DFT results

DFT (r2SCAN) predicts that Ti2CSb (P63/mmc) has a volume of 15 Å³/atom.
PET-OMAD-S (machine-learned potential) gives Ta3NbRh4In2 (Amm2) (-0.8% biaxial strain in the (010) plane) a lowest optical phonon at the zone centre (negative if imaginary) of 90.23 cm⁻¹.